Computed values

Task: estimate the PBEsol result for the (11-20) surface of HfGa (P-6m2) (7.8 Å film).
Answer: density of states within about 0.2 eV of the Fermi energy 0.851 states/eV per atom

Task: estimate the optB88-vdW result for trigonal NbSSe (P-3m1).
Answer: density of states within about 0.2 eV of the Fermi energy 0.902 states/eV per atom

Task: estimate the PBE result for a (111) film of Au (about 12 Å thick, with Pt for the outermost Au).
Answer: density of states within about 0.2 eV of the Fermi energy 0.580 states/eV per atom

Q: What does PBEsol give for a (001)-oriented film of MgMnGe (thickness ~13 Å, Ga replacing the outermost Mg atoms) (remark: doubtful)?
A: The density of states within about 0.2 eV of the Fermi energy is 0.580 states/eV per atom and the DOS spin polarization near E$_{F}$ is -12.61 %.

Task: estimate the PBE result for tetragonal MnAu$_{2}$ (001) (I4/mmm) (4.3 Å slab).
Answer: density of states within about 0.2 eV of the Fermi energy 0.417 states/eV per atom, DOS spin polarization near E$_{F}$ -23.68 % and largest atomic spin magnetic moment 4.126 μ_B

Task: estimate the PBE result for tetragonal YIrCoSi$_{2}$ (100) (I-4m2) (6.0 Å slab).
Answer: density of states within about 0.2 eV of the Fermi energy 0.720 states/eV per atom

Task: estimate the r2SCAN result for rhombohedral TaAsBr (R3m).
Answer: density of states within about 0.2 eV of the Fermi energy 0.937 states/eV per atom and average Fermi velocity 2.109 10⁵ m/s

Task: estimate the PBEsol result for rhombohedral ordered Ga$_{0.5}$Al$_{0.5}$P$_{0.5}$Sb$_{0.5}$ (11-20) (R3m) (6.2 Å slab) (remark: doubtful).
Answer: density of states within about 0.2 eV of the Fermi energy 0.123 states/eV per atom

Task: estimate the optB88-vdW result for 1T-TiSe$_{2}$ (P-3m1).
Answer: density of states within about 0.2 eV of the Fermi energy 0.258 states/eV per atom and average Fermi velocity 3.244 10⁵ m/s

Q: What does WC give for orthorhombic SrCu$_{2}$O$_{3}$ (100) (Cmmm) (5.9 Å slab)?
A: The density of states within about 0.2 eV of the Fermi energy is 0.611 states/eV per atom.

Q: What does PBE+D3(BJ) give for L12 Ag$_{3}$In (111) (7.3 Å slab)?
A: The density of states within about 0.2 eV of the Fermi energy is 0.441 states/eV per atom.

Task: estimate the PBEsol result for a (11-20)-oriented film of Ta$_{2}$BP (~8 Å thick, indexed on the ordered crystal's axes).
Answer: density of states within about 0.2 eV of the Fermi energy 0.562 states/eV per atom

Q: What does r2SCAN give for the (010) surface of CuAl3 (R-3m) (5.6 Å film) (remark: doubtful)?
A: The density of states within about 0.2 eV of the Fermi energy is 0.359 states/eV per atom.

Task: estimate the PBEsol result for the (11-20) surface of niggliite (PtSn) (6.2 Å slab).
Answer: density of states within about 0.2 eV of the Fermi energy 0.417 states/eV per atom

Q: What does r2SCAN give for hexagonal ReRu$_{3}$ (0001) (P6$_{3}$/mmc) (8.7 Å slab)?
A: The density of states within about 0.2 eV of the Fermi energy is 1.163 states/eV per atom.

Q: What does BLYP give for orthorhombic ordered TiSi$_{0.5}$Ge$_{0.5}$ (100) (Pmn2$_{1}$) (5.5 Å slab)?
A: The density of states within about 0.2 eV of the Fermi energy is 0.524 states/eV per atom.

Q: What does r2SCAN give for the (11-20) surface of PtSTe (P3m1) (7.7 Å film)?
A: The density of states within about 0.2 eV of the Fermi energy is 0.616 states/eV per atom.

Q: What does revPBE give for δ-WN (P-6m2)?
A: The density of states within about 0.2 eV of the Fermi energy is 0.527 states/eV per atom and the average Fermi velocity is 6.941 10⁵ m/s.

Q: What does r2SCAN+rVV10 give for Heusler AuAgZn$_{2}$?
A: The density of states within about 0.2 eV of the Fermi energy is 0.224 states/eV per atom and the average Fermi velocity is 14.97 10⁵ m/s.

Q: What does PBEsol give for orthorhombic NbW$_{2}$Mo (010) (Cmm2) (9.0 Å slab)?
A: The density of states within about 0.2 eV of the Fermi energy is 0.777 states/eV per atom.

Task: estimate the r2SCAN+D3(BJ) result for a sheet of Cu3Bi2 (P-3m1) (3 layers) (remark: doubtful).
Answer: density of states within about 0.2 eV of the Fermi energy 0.386 states/eV per atom

Q: What does r2SCAN give for the (100) surface of RhGe (Pnma) (8.5 Å film)?
A: The density of states within about 0.2 eV of the Fermi energy is 0.617 states/eV per atom.

Q: What does PBE give for orthorhombic W$_{2}$Mo (110) (Cmme) (6.4 Å slab)?
A: The density of states within about 0.2 eV of the Fermi energy is 0.988 states/eV per atom.

Q: What does PBE give for orthorhombic TaMo (100) (Cmmm) (4.9 Å slab)?
A: The density of states within about 0.2 eV of the Fermi energy is 1.540 states/eV per atom.